Computed values

chalcopyrite CuInSe2 (I-42d), Sb substituting for Se, 1 in 16 | MACE-MPA-0 (machine-learned potential) | energy of substitution: 1.12 eV
NiPd₂ (C2/m), Au atom occupying a Pd lattice site (AuPd) (12-fold site), 1 in 24 | MACE-MPA-0 (machine-learned potential) | energy of substitution: 0.00 eV
delafossite ScCuO2 (R-3m), Fe substituting for Cu, 1 in 7 | r2SCAN (remark: doubtful: the run may have ended in a false, metastable or unconverged electronic or spin state) | energy of substitution: 0.77 eV
CdGePAs (C2), Al atom occupying a Ge lattice site (AlGe), 1 in 10 | WC (remark: doubtful: it includes the strain energy of another functional's geometry) | energy of substitution: -0.46 eV
WTaGe (P31m), Mo atom occupying a Ta lattice site (MoTa), 1 in 9 | PBEsol | energy of substitution: 0.82 eV
Sc2Ir6B (Fm-3m), Y substituting for Sc, 1 in 8 | r²SCAN+SOC | energy of substitution: 0.63 eV
GaAl6As7 (R3), Se substituting for As (site 1 of 3), 1 in 28 | GAM (remark: doubtful: it includes the strain energy of another functional's geometry) | energy of substitution: 0.74 eV
ZnO (F-43m), Cd substituting for Zn, 1 in 16 | optPBE-vdW | energy of substitution: 1.08 eV